Calculated properties

compound, space group, functional, computed direct gap Eg^dir [eV], computed energy gap including spin-orbit interaction [eV], computed minimum vertical band gap in the presence of SOC [eV]
BaPtBr4, I-4m2, DFT-HSE06, 2.85, 2.64, 2.71